VMoS$_2$Se$_2$ [P3m1], Br$_{\mathrm{Se}}$ center (next to 3 Mo), 1 in 8; PBE+D3(BJ); N(E) within ~0.4 eV of E$_F$ 0.372 states/eV per atom; spin polarization around the Fermi energy -16.62 %; total spin magnetic moment of the cell 2.497 μ_B; largest local magnetic moment (spin contribution) 0.575 μ_B